Computed values

compound  case  theory  result
the first transition state in the aqueous cleavage of the Si-O bond of Si(CH3)(OH)2-OSiH3 (a cluster model of a low-k organosilicate) by acid hydrolysis with H3O⁺  3 further explicit waters, etchant at 1 mol/L, associative path; at this point: Si-O forms and 2 H transfers  ωB97M-V/SMD//B3LYP-D4  Si-O Wiberg bond order (bond to the leaving group) 0.46; intrinsic atomic orbital charge on the central Si 1.79 e; intrinsic atomic orbital charge on the leaving O -0.88 e; Si-O Wiberg bond order (forming bond) 0.34
second intermediate in the aqueous cleavage of the Si-O bond of Si(OH)2F-OSi(OH)3 (a cluster model of SiO2) by water (helped by F⁻)  3 further explicit waters, etchant at 1 mol/L, associative path; at this point: adduct  ωB97M-V/SMD//B3LYP-D4  Si-O Wiberg bond order (bond to the leaving group) 0.66; intrinsic atomic orbital charge on the central Si 1.91 e; intrinsic atomic orbital charge on the leaving O -1.03 e
the second transition state in the aqueous cleavage of the Si-O bond of Si(OSiH3)2(OH)-OSiH3 (a cluster model of SiO2) by acid hydrolysis with H3O⁺  3 further explicit waters, etchant at 1 mol/L, associative path; at this point: H transfer  ωB97M-V/SMD//B3LYP-D4  Si-O Wiberg bond order (bond to the leaving group) 0.46; intrinsic atomic orbital charge on the central Si 1.88 e; intrinsic atomic orbital charge on the leaving O -0.89 e
the second transition state in the aqueous cleavage of the Si-O bond of Si(OH)3-OSiH3 (a cluster model of SiO2) by acid hydrolysis with H3O⁺  3 further explicit waters, etchant at 1 mol/L, associative path; at this point: Si-O breaks and H transfer  ωB97M-V/SMD//B3LYP-D4  Si-O Wiberg bond order (bond to the leaving group) 0.36; intrinsic atomic orbital charge on the central Si 1.90 e; intrinsic atomic orbital charge on the leaving O -0.84 e
first transition state in the aqueous cleavage of the Si-O bond of Si(OSiH3)2(OH)-OSiH3 (a cluster model of SiO2) by water (helped by H2PO4⁻)  3 further explicit waters, etchant at 1 mol/L, associative path; at this point: Si-O forms  ωB97M-V/SMD//B3LYP-D4  Si-O Wiberg bond order (bond to the leaving group) 0.67; intrinsic atomic orbital charge on the central Si 1.90 e; intrinsic atomic orbital charge on the leaving O -1.00 e; Si-O Wiberg bond order (forming bond) 0.21
third transition state in the aqueous cleavage of the Si-O bond of Si(OSiH3)(OH)2-OSiH3 (a cluster model of SiO2) by water  3 further explicit waters, in pure water, associative path; at this point: H transfer  ωB97M-V/SMD//B3LYP-D4  Si-O Wiberg bond order (bond to the leaving group) 0.41; intrinsic atomic orbital charge on the central Si 1.86 e; intrinsic atomic orbital charge on the leaving O -0.91 e